DFT results

[r²SCAN] monoclinic lutetium molybdate (Lu₂Mo₃O₁₂) (C2/c, monoclinic): bulk modulus = 85 GPa
[r²SCAN] tetragonal iron palladium (FePd) (P4/nmm, tetragonal): shear modulus = 50 GPa, Young's modulus = 137 GPa
[RPBE] cubic In₇ZnPd₆Rh₂(110) surface (Fd3̄m, cubic): adsorption energy of H by RPBE = -0.03 eV
[r²SCAN] Ta8MoN15 (C2/m), (010) surface: ionization potential = 4.66 eV